Simulation summary

At the the study of doping limits (r2SCAN, against HSE06's band edges) level, Cd2SnGeN4 (Pmn2_1) shows a p-type pinning level E_pin − E_VBM of 1.14 eV and an n-type Fermi-level limit below EC of -1.66 eV.